Calculated properties

Be/Hf co-doped rocksalt AlN with 25% Be and 25% Hf on the cation sites, stress-free, Al24Be12Hf12N48 SQS supercell, one configuration / r²SCAN+rVV10 / V per cation 18.78 Å^3
2H-WS2 (P63/mmc) with Sb on 1% of the S sites (3.7×10²⁰ cm⁻³), bulk layered crystal, periodic array of neutral dopants, at the undoped r2SCAN+rVV10 lattice, no spin-orbit coupling / TASK on r²SCAN+rVV10 geometries (remark: the same calculation in HSE06 missed its lab check) / calculated energy gap change of the dopant-free host with an equal number of holes in a homogeneous neutralizing background 0.003 eV / m*h,opt of the undoped host at matched carrier density with jellium compensation 0.686 m0 / unscreened plasma energy Ep of the host crystal with the same hole density compensated by jellium instead of dopant ions 0.859 eV
wolfram in Pm-3n, cubic, C–vacancy complex, lowest in energy of the symmetry-distinct W sites, C–W coordination number 6 / PBEsol on rescaled r²SCAN geometries (remark: not checked against measurements) / binding energy of interstitial carbon to the vacancy excluding ZPE (positive for attraction) 1.92 eV / zero-point-corrected vacancy binding energy E_bind of interstitial C (ZPE from r2SCAN, positive when binding is favorable) 1.96 eV
4H-SiC(0001) with one Si–OH bond at every outermost Si atom, band of the Si-O stretch of OH bonded to Si (the higher in wavenumber of 2 such; one mode per cell), lateral cell size 1.0 nm² / r²SCAN+rVV10 (remark: not checked against measurements; an idealized termination) / absolute IR intensity A per cell (E-field perpendicular to the surface) 400 km/mol
wurtzite gallium mononitride, (F_i + Mn_Ga) complex, charge +2, spin 1/2, about Cs symmetry, nucleus: Mn with 4 N at 1.56 to 1.90 Å, part of the defect and with the most spin / HSE06 hybrid DFT (remark: not checked against measurements; may be spin-contaminated) / ⁵⁵Mn NQCC (eQV_zz/h) -29.7 MHz / asymmetry parameter η 0.59
O-site Cl in amorphous In-Zn mixed oxide ([In]:[Zn] = 1:3), mean across sites / HISS (remark: a learned potential made the glass; not checked against measurements; some of the neutral vacancies are shallow in r2SCAN, and may ionise in a larger cell) / Fermi level, counted upwards from the conduction band minimum, at which the ion takes two electrons and parts into a neutral O vacancy and a distant ion (charge +1) 0.55 eV
bare (010) surface of β-Ga2O3, etch step *Ga + *OH + HCl(g) → *Ga-Cl + H2O(g) (HCl turning OH into H2O; once the site has reacted with 1 HCl), periodic slab with a lateral area of 1.37 nm² / r²SCAN+rVV10 (remark: not checked against measurements; a barrierless path may exist; the surface is metastable, as it has a lower form) / E_act (adsorbed reactants → TS) 0.15 eV / transition-state energy relative to the separated reactants -0.19 eV / reverse activation energy relative to the adsorbed products 1.23 eV
diffusion of the pair of substitutional W and a vacancy on Si sites in bulk fluorite NiSi2 / DFT (PBEsol) (remark: not checked against measurements) / migration energy (Em) 2.29 eV
CdF2(111) facet, ligand transfer F* + TiCl4 → Cl* + TiFCl3, which hands Cl to a top Cd atom (originally bonded to 7 F), lateral cell area of 1.50 nm² / r²SCAN+rVV10 / r(Cl–Cd) for the newly formed bond, product 2.67 angstrom
diamond cubic elemental silicon in Fd-3m, cubic, (N_i + C_Si) complex, total magnetic moment 1 μB for q = 0 and 0 μB for q = -1 / HSE06 hybrid DFT / charge-state transition level (0/-) referenced to the VBM 0.98 eV / charge-state transition level (0/-) under the CBM 0.16 eV
the reaction Rh(CH2CHCHCH2)(Cp)* → Rh(CH2CHCCH2)(Cp)* + H* on Rh(111) / harmonic transition-state theory on optB88-vdW//rev-vdW-DF2 (remark: the same calculation in rev-vdW-DF2 missed its lab check on barriers; an adsorbate's ring lies on the surface, and has nearly left its metal) / log₁₀ of the forward rate constant kf (s⁻¹) at 200 °C 5.8 / log₁₀ of the forward rate constant kf (s⁻¹) at 300 °C 6.9 / log₁₀ of the forward rate constant kf (s⁻¹) at 400 °C 7.8
gas-phase ion-pair formation e⁻ + Mg(OH)(Me-amd) → Mg(OH)⁺ + Me-amd⁻ + e⁻, Me-amd: N,N'-dimethylacetamidinato / PBE0-D3(BJ)//ωB97X-D3(BJ) (remark: not checked against measurements) / 0 K thermochemical limit for the reaction 10.10 eV
reaction Ti(Cp)* + H* → Ti* + CpH* on Si/Ti-terminated C54-TiSi2(131) (axes a < b < c) / rev-vdW-DF2 (remark: this method missed its lab check; only an estimate, as no saddle converged) / transition-state energy relative to the separately adsorbed reactants 2.53 eV
NH2/NH-terminated β-Si3N4(0001) (6.0 and 6.0 nm⁻², respectively), reaction Si-N-H* + Si2Cl6 → Si-N-Si(SiCl3)Cl2* + HCl (next cycle's ligand exchange; following N-H* + SiCl4 → N-SiCl3* + HCl and then N-SiCl3* + NH3 → N-SiCl2(NH2)* + HCl and then N-SiCl2(NH2)* + NH3 → N-SiCl(NH2)2* + HCl and then N-SiCl(NH2)2* + NH3 → N-Si(NH2)3* + HCl; the grafted Si is bonded to one NH of the surface; SiCl3 = trichlorosilyl), periodic cell with a 1.50 nm² cross section / transition-state theory on HSE06-D3(BJ)//r²SCAN+rVV10 with a CCSD(T) cluster correction (remark: r2SCAN+rVV10 missed its lab check on barriers; the products lie above the transition state) / base-10 logarithm of the forward reaction rate constant (s⁻¹) from the adsorbed complex at 100 °C 10.5 / base-10 logarithm of the forward reaction rate constant (s⁻¹) from the adsorbed complex at 200 °C 11.2 / base-10 logarithm of the forward reaction rate constant (s⁻¹) from the adsorbed complex at 300 °C 11.7 / base-10 logarithm of the forward reaction rate constant (s⁻¹) from the adsorbed complex at 400 °C 12.0
amorphous oxide of Ga and Zn in the atomic ratio 1:5, Zn atom (bonded to 3 O and 1 H; to 5 O without the defect; 1.68 Å from the defect) at an O vacancy holding two H (charge 0; as two H on metals; the missing O was bonded to 2 Ga and 1 Zn; nearest metals Ga at 1.8 Å, Zn at 2.0 Å, Ga at 2.8 Å, Zn at 3.2 Å and Zn at 3.3 Å) / LAK on r²SCAN geometries (remark: such values missed their lab check; a learned potential made the glass; includes a lasting rearrangement of the glass; the sign means little, as η is near 1) / ⁶⁷Zn C_Q -14.2 MHz
uncovered Cu(111) surface, reaction Me* → CH2* + H* (ligand's decomposition on a metal; following CH4 → Me* + H), 0.88 nm² slab cell / r²SCAN+rVV10 / Bader charge of the reacting C atom at the transition state -0.53 e / Bader charge of the reacting H atom at the transition state -0.13 e